Computed values

Calculations on MnPt6Ni (No. 123) with DFT-PBEsol yield an energy of formation of -0.19 eV per atom.
Calculations on FeCo2Al3 (No. 123) with DFT-PBEsol yield a volume of 11.3 Å³ per atom.
Calculations on HgF (No. 139) with HSEsol yield a calculated smallest direct gap of 3.601 eV and a hole mass (harmonic mean over directions) of 2.786 m_e.
Calculations on TaRhAl5 (No. 123) with SOGGA (remark: without LO-TO splitting) yield a top optical phonon of 371 cm⁻¹.
Calculations on Ge8H19AlCl2N2 (No. 4) with vdW-DF3-opt2 (remark: doubtful: it includes the strain energy of another functional's geometry) yield an energy of formation of -0.08 eV per atom.
With r2SCAN+SOC, we obtain for TaRhNi2 (No. 123) a density of states within about 0.2 eV of the Fermi level of 0.287 states/eV per atom.
With DFT-PBEsol, we obtain for Y2ScInN4 (C2) a mean electron mass of 0.24 electron masses.
Calculations on Mg2YSbO6 (No. 146) (under +3.6% shear between [0001] and [1-100]) with DFT-HSE06 yield a mean electron mass of 0.43 electron masses.
With DFT-PBEsol, we obtain for Fe3CoPtNi (No. 99) an energy of formation of 0.01 eV per atom.
Calculations on La2ZrN2Se2 (No. 139) with DFT-PBEsol yield a bulk modulus of 109 GPa.
Calculations on Sn2HgSeTe2 (No. 44) with DFT-r2SCAN (remark: doubtful) yield a lattice constant c of 13.63 Å.
With SCAN+rVV10, we obtain for elpasolite Cs2AgBiCl6 ((001)-plane biaxial strain: -2.25%) a mean electron mass of 0.37 electron masses.
Calculations on Sc4InY2Sb7 (No. 166) (pressurized to 4.5 GPa) with DFT-r2SCAN yield a volume of 25.6 Å³ per atom.
With sX-LDA, we obtain for In3Ga2As3Sb2 (No. 119) a calculated band gap of 0.00 eV.
With EAM (force field), we obtain for CoAg5Al (No. 107) a volume of 16.2 Å³ per atom.
Calculations on ordered Sn0.1Ge0.3Si0.6 (No. 44) with DFT-PBEsol yield a volume of 22.0 Å³ per atom.
Calculations on Ga4P2AsSb (No. 156) with GFN1-xTB (tight binding) yield a shear modulus (Hill average) of 27.67 GPa, a Young's modulus (Hill average) of 72.31 GPa, an elastic constant C11 of 99.97 GPa, an elastic constant C12 of 49.94 GPa, an elastic constant C13 of 32.41 GPa and an elastic constant C33 of 132.3 GPa.
Calculations on BeSe2 (No. 194) (pressurized to 2 GPa) with GFN1-xTB (tight binding) yield a volume of 17.8 Å³ per atom.
Calculations on TlInF6 (R-3) with DFT-r2SCAN yield a calculated band gap of 3.44 eV.
With DFT-r2SCAN, we obtain for Cs2CaZn2S4 (No. 12) (same cell size and shape as Cs2CaCd2S4) a mean distance to the nearest neighbour of 2.670 Å and a mean distance from the Zn site to its 4 nearest neighbours of 2.425 Å.
Calculations on CrPt5 (No. 65) with DFT (LDA) yield a calculated band gap of 0.00 eV.
Calculations on SnSi4O9 (No. 5) with HISS yield a bulk modulus of 134 GPa.
With DFT-PBEsol, we obtain for Ru2NiAl3 (No. 123) (-0.8% [001] uniaxial strain) a density of states within about 0.2 eV of the Fermi level of 0.574 states/eV per atom, an energy relative to the unstrained cell of 0.804 meV/atom and a uniaxial stress, positive in tension of -2.056 GPa.
Calculations on HfPtGe (P63mc) with PET-MAD-S 1.6 (machine-learned potential) (remark: without LO-TO splitting) yield a top optical phonon of 215 cm⁻¹.